* OH-terminated m-ZrO$_2$(-111) (4.5 bridging OH nm⁻²), surface Zr atom (bonded to 6 O, and to F of the adsorbate; 1.6 Å below the adsorbate-free surface's top heavy atom) beside intact adsorbed octafluorocyclobutane, coverage 0.75 per nm²: r²SCAN ΔSCF on r²SCAN+rVV10 geometries (remark: its lab check passed, but had no case like this; less sure for a transition metal in a compound) core-level Zr 3d5/2 binding-energy shift (relative to the substrate's own line) -0.23 eV, initial-state part of the Zr 3d5/2 shift (relative to the substrate's own line) -0.33 eV, final-state (screening) part of the Zr 3d5/2 shift (relative to the substrate's own line) 0.10 eV